DFT results

Te-doped Ge (Fd-3m, 8.1×10²⁰ cm⁻³, 1.85 at.% substitutional Te), neutral dopants in a periodic supercell, undoped r2SCAN lattice parameters, without SOC, CBM taken at L
functional: TASK on r2SCAN geometries
remark: not checked against measurements; the sampled k-points may miss some valleys
EF relative to the CB edge (undoped host, equal number of excess electrons, jellium countercharge): 0.586 eV

InAs (F-43m) with Se on 6.25% of the As sites (1.1×10²¹ cm⁻³), periodic array of neutral dopants, at the undoped r2SCAN+rVV10 lattice, no spin-orbit coupling
functional: LAK on r2SCAN geometries
remark: not checked against measurements
rigid-band EF − E_CBM of the pure host at equal electron concentration: 1.318 eV
density of states at EF with the host bands unperturbed and EF shifted to give the same electron concentration: 5.4e+21 per eV per cm³